Computed values

1. C18H14O2Te2 (P-1): r²SCAN+D3(BJ) ΔE_f 0.00 eV per atom
2. KBrF2 (R-3m): DFT (r2SCAN) ΔE_f -1.93 eV per atom
3. PdGeS (Pca21): PET-MAD-S 1.6 (machine-learned potential) ΔE_f -0.50 eV per atom
4. MgPbSe2 (P4/mmm): BEEF-vdW ΔE_f -0.78 eV per atom
5. ZnNi2Br6 (P-31m): SCAN (remark: doubtful: it includes the strain energy of another functional's geometry) ΔE_f -0.94 eV per atom
6. LaN2 (Fm-3m): hybrid DFT (HSE06) ΔE_f 0.95 eV per atom
7. TlPbBr3 (R-3c): hybrid DFT (HSE06) ΔE_f -1.01 eV per atom
8. Hf2P3 (Cmcm): PET-OMat-S (machine-learned potential) ΔE_f -0.85 eV per atom
9. Hf3PtS4Te4 (R3m): hybrid DFT (HSE06) (remark: doubtful: it includes the strain energy of another functional's geometry) ΔE_f -1.11 eV per atom
10. PdBi2F12 (P-1): vdW-DF-cx (remark: doubtful: it includes the strain energy of another functional's geometry) ΔE_f -1.90 eV per atom
11. HfTa2AlC4 (P1), P1 order with 58% unlike pairs: DFT-PBEsol ΔE_f -0.49 eV per atom
12. AlTaNi2 (P4/mmm): DFT-PBEsol ΔE_f -0.46 eV per atom